The etch step (*O)3SiF + CHF3(g) → (*O)2SiF2 + *OCHF2 (CHF3 breaking the Si-O back bond) on α-cristobalite SiO$_{2}$ cut along the (101) plane and hydroxylated to 4.9 Q³ Si–OH groups per nm² (1.63 nm² surface cell) was studied in r²SCAN+rVV10, where its zero-point correction to the activation barrier (from the adsorbed state) equals -0.05 eV, its zero-point correction to the transition-state energy (relative to the separated reactants) equals -0.03 eV, its zero-point correction to the adsorption energy before reaction equals 0.02 eV and its zero-point correction to the reaction energy (from the separated reactants to the product) equals 0.04 eV.
Within r²SCAN+rVV10, the etch step (*Si)2(*SiF)SiF + H2O(g) + H2O(g) → (*Si)2(*SiF)Si(OH) + HF(g) + H2O(g) (H2O replacing F, with a second H2O as the proton's relay) on (2×1) Si(100) with one fluorine atom chemisorbed on each atom of the surface dimers (1.18 nm² surface cell) (remark: the saddle covers only part of the step) is found to have a zero-point correction to the activation barrier (from the adsorbed state) of 0.01 eV and a zero-point correction to the transition-state energy (relative to the separated reactants) of 0.17 eV.
The etch step (*Ge)2(*SiH)GeH + Cl2(g) → (*Ge)2GeHCl + *SiHCl (Cl2 breaking the Ge-Si dimer bond) on 2×1-reconstructed Si$_{0.5}$Ge$_{0.5}$(100) surface, one H per dimer atom (1.22 nm² surface cell) was studied in r²SCAN+rVV10 (remark: one random arrangement of the alloy), where its zero-point correction to the activation barrier (from the adsorbed state) equals 0.00 eV, its zero-point correction to the transition-state energy (relative to the separated reactants) equals 0.00 eV, its zero-point correction to the adsorption energy before reaction equals 0 eV and its zero-point correction to the reaction energy (from the separated reactants to the product) equals 0.05 eV.